DFT results

Calculations on InBP2 (P-4m2) with DFT (LDA) yield a stiffness matrix element C44 of 72.79 GPa, a Poisson's ratio νH in the Hill approximation of 0.266, a Vickers hardness (empirical model) of 8.840 GPa, a polycrystalline longitudinal elastic wave velocity vl of 6.397 km s⁻¹, a transverse elastic wave velocity in the polycrystal of 3.613 km s⁻¹ and a Debye temperature from elastic wave velocities of 462.0 K.

Calculations on NaLiNi4O6 (P-3m1) with MACE-MPA-0 (machine-learned potential) yield a stiffness matrix element C44 of 57.38 GPa, a Poisson's ratio νH in the Hill approximation of 0.304, a polycrystalline longitudinal elastic wave velocity vl of 6.468 km s⁻¹, a transverse elastic wave velocity in the polycrystal of 3.433 km s⁻¹ and a Debye temperature from elastic wave velocities of 537.0 K.